Calculated properties

PET-MAD-S 1.6 (machine-learned potential) gives Au₃CuAg₂ (space group No. 12) (uniaxial strain ε = -1.5% along [010]) a volume of 16.6 Å³ per atom. LDA gives Cs2CdO2 (space group I4/mmm) a volume of 25.4 Å³ per atom. HISS gives NiAg₇ (space group No. 225) a volume of 16.8 Å³ per atom. PBEsol predicts that SiPtO₄ (space group No. 109) has a volume of 9.3 Å³ per atom. PET-OMat-S (machine-learned potential) predicts that TlCoCl₃ (thallium cobalt trichloride) (space group No. 194) ((101̄0) biaxial strain, ε = -2.4%) has a volume of 24.4 Å³ per atom. r²SCAN predicts that Ca₃V₂O₈ (tricalcium divanadate) (space group No. 12) has a volume of 12.9 Å³ per atom. PBEsol predicts that SrLa₂SnO₆ (space group No. 148) (uniaxial strain ε = -3% along [112̄0]) has a volume of 15.3 Å³ per atom. PET-OMat-S (machine-learned potential) predicts that BaCaZnP₂ (space group No. 36) has a volume of 25.3 Å³ per atom. PBEsol gives RbKBaSrBr₆ (space group No. 146) a volume of 40.4 Å³ per atom. HSE06 gives GaAl3N3P (space group Amm2) (at 15 GPa) a volume of 11.7 Å³ per atom. PET-MAD-S 1.6 (machine-learned potential) predicts that CdZn3S4 (space group P3m1) has a volume of 20.9 Å³ per atom. HSE06 gives LaZnGa2 (space group R-3m) a volume of 22.0 Å³ per atom.